{"compound": "underdense amorphous InGaZnO4 of density 4.75 g/cm³", "system": "O atom (bonded to 1 Ga and 2 Zn; 3.45 Å from the defect) at an O vacancy holding two H (charge +2; as one H on metal and a hydroxyl; the missing O was bonded to 2 In and 1 Ga; nearest metals Ga at 1.7 Å, In at 2.0 Å, In at 2.3 Å, In at 3.6 Å and Zn at 4.6 Å)", "method": "DFT (r2SCAN)", "remark": "such values missed their lab check; a learned potential made the glass", "¹⁷O quadrupolar coupling constant C_Q [MHz]": 5.49, "η (EFG)": 0.26}
{"compound": "F-43m GaAs host with sulfur incorporated at 1.56% of the arsenic lattice positions (3.4×10²⁰ cm⁻³)", "system": "neutral dopants arranged periodically, fixed undoped r2SCAN cell, without spin-orbit interaction", "method": "DFT (r2SCAN)", "remark": "the same calculation in HSE06 missed its lab check", "rigid-band blue shift of the absorption edge of the undoped host at the same electron density [eV]": 0.667, "optical mass m_opt of the unperturbed host bands filled to the same electron concentration [m₀]": 0.176, "ħω_p (unscreened, undoped host in the RBA, equal electron density) [eV]": 1.64}
{"compound": "dissociative electron capture by gaseous FeI2(CO) to form the FeI2⁻ anion and neutral CO", "method": "CCSD(T)//ωB97X-D3(BJ)", "remark": "not checked against measurements", "thermochemical threshold at 0 K [eV]": -1.70}
{"compound": "β-Si3N4(0001) (NH2: 6.0 nm⁻², NH: 6.0 nm⁻²)", "system": "etch step (*N)2SnF2 + H2O(g) → (*N)SnF2(OH) + *NH (H2O breaking the Sn-N back bond; once the site has reacted with 1 HF; Sn in place of the reacting Si atom; the site also has a dative bond to *NH2), 1.50 nm² slab model", "method": "transition-state theory on HSE06-D3(BJ)//r2SCAN+rVV10", "remark": "r2SCAN+rVV10 missed its lab check on barriers; a higher saddle may lie on the way", "log10 of the forward rate per vacant site (s⁻¹) from the gas at a reactant partial pressure of 1 Torr and 25 °C": -10.0, "log10 of the forward rate per vacant site (s⁻¹) from the gas at a reactant partial pressure of 1 Torr and 250 °C": -5.1, "log10 of the forward rate per vacant site (s⁻¹) from the gas at a reactant partial pressure of 1 Torr and 600 °C": -2.4, "decadic logarithm of the barrier-crossing rate constant in s⁻¹ from the adsorbed state at 25 °C": -8.9, "decadic logarithm of the barrier-crossing rate constant in s⁻¹ from the adsorbed state at 250 °C": -0.2, "decadic logarithm of the barrier-crossing rate constant in s⁻¹ from the adsorbed state at 600 °C": 4.4}
{"compound": "substrate-free HfO2 film 4 cation layers thick, cut parallel to the (001) plane of the monoclinic P21/c crystal", "system": "lateral cell dimensions optimized, as-cut areas used, no adsorbates", "method": "LDA on r2SCAN+rVV10 geometries", "remark": "not checked against measurements; the film left that phase as it relaxed, and what it became depends on the search", "surface excess energy per unit area relative to the parent crystal, averaged over both sides [J/m^2]": 1.325, "E − E(bulk monoclinic P21/c) [meV per cation]": 545.3, "absolute vacuum-level difference between the two surfaces [eV]": 0.00}
{"compound": "α-cristobalite SiO2(101) with 4.9 Q³ silanols/nm²", "system": "C atom (in C12H31AlN3; bonded to 2 H, N and C; C-N 1.45 Å, C-C 1.53 Å; one of 4 alike) of reacted Al(NEt2)3 (turned into C12H31AlN3 (with H from the slab, on O)), adsorbed at a surface density of 0.61 × 10¹⁴ per cm²", "method": "PBEsol ΔSCF on r2SCAN+rVV10 geometries", "remark": "its lab check passed, but had no case like this; other products may be lower", "C 1s binding energy (referenced to the vacuum level of the adsorbate-free surface, calibrated to one measured line) [eV]": 290.90}
{"compound": "clean Si(001)-(2×1) surface", "system": "band of the scissor of SiH2 bonded to Ge and Si (mixed with the scissor of SiH2 bonded to Si; one mode per cell) at the reacting site after the step Si2H6(g) → Si2H5* + H* (at the two atoms of one dimer (bare Si and bare Ge)), A_cell = 2.4 nm²", "method": "rev-vdW-DF2", "remark": "not checked against measurements; the product may have lower forms", "out-of-plane IR intensity per cell [km/mol]": 45}
{"compound": "scission of surface-bound CCHCHCC into surface-bound CHCC and CHC on Mo(111)", "method": "optB88-vdW//rev-vdW-DF2", "remark": "the same calculation in rev-vdW-DF2 missed its lab check; a much lower path may exist", "Ea from the adsorbed reactant [eV]": 1.29}